{"compound": "GaN (gallium(III) nitride)", "system": "Zn(Ga)–Fe(Ga), charge -1, spin 5/2, about Cs symmetry, nucleus: Ga with 4 N at 1.91 to 1.96 Å, 3.19 Å from the atom with the most spin, mean of 2 alike", "method": "HSE06 hybrid DFT", "remark": "the isotropic part lacks core polarization", "gallium-69 hyperfine parameter along the principal axis of weakest coupling [MHz]": 4.64, "intermediate-magnitude principal value of the ⁶⁹Ga hyperfine tensor [MHz]": 5.44, "principal value of A(⁶⁹Ga) with the greatest magnitude [MHz]": 7.64}